{"formula": "Ag2CuSbS4", "sg": "I-42m", "xc": "HSE06", "calculated E_gap [eV]": 0.69}
{"formula": "Pd2TlP2", "sg": "I4/mmm", "xc": "r2SCAN", "calculated E_gap [eV]": 0.00}
{"formula": "RaPo", "sg": "Fm-3m", "xc": "HSE06", "calculated E_gap [eV]": 2.21}
{"formula": "CaYSiBO6", "sg": "Cm", "xc": "HSE06", "calculated E_gap [eV]": 6.38}
{"formula": "HgCd2F6", "sg": "P3_112", "xc": "DD-RSH-CAM with spin-orbit coupling", "calculated E_gap [eV]": 6.84}
{"formula": "Ti13N16", "sg": "I-43m", "xc": "r2SCAN", "calculated E_gap [eV]": 0.00}
{"formula": "YInS2", "sg": "C2/m", "xc": "HSE06", "calculated E_gap [eV]": 1.13}
{"formula": "LiZnSnSbO6", "sg": "R3", "xc": "DD-r2SCANH with spin-orbit coupling", "calculated E_gap [eV]": 5.16}
{"formula": "AlP", "sg": "P-3m1", "xc": "r2SCAN+rVV10", "calculated E_gap [eV]": 1.05, "lab value": "AlP (F-43m): band gap = 2.45 eV (300 K)"}
{"formula": "MgCd2Te3", "sg": "Cc", "xc": "HSE06 with spin-orbit coupling", "calculated E_gap [eV]": 1.86}
{"formula": "BeSiAsP", "sg": "Cc", "xc": "G0W0 with spin-orbit coupling", "calculated E_gap [eV]": 1.93}
{"formula": "Cd4AuAl(BF4)4F12", "sg": "P-1", "xc": "HSE06", "calculated E_gap [eV]": 3.33}